Simulation summary

| compound | space group | system | functional | result |
|---|---|---|---|---|
| InBP2 | R3m | -2% biaxial strain in the (0001) plane | PBE+D3 | theoretical energy band gap 0.00 eV |
| ordered Sn0.2Ge0.8Se0.2Te0.8 | Cm | biaxial ε_∥ = -1%, (100) plane | SCAN | hole conductivity effective mass (directional harmonic mean) 0.182 mₑ |